Calculated properties

Compound, Method, Remark, Result
cyclo[C(CH2CH3)(O)CHCHCHCH]* → EtCp* + O* on Ir(211), RPBE//rev-vdW-DF2, -, activation energy from the adsorbed reactant 1.48 eV
the reaction Mo(C6H6)2* → Mo(cyclo[CCHCHCHCHCH])(C6H6)* + H* on Si-terminated hexagonal MoSi2(10-11), rev-vdW-DF2, this method missed its lab check, activation energy from the adsorbed reactant 1.09 eV; transition-state energy referenced to the vapor-phase reactant -0.14 eV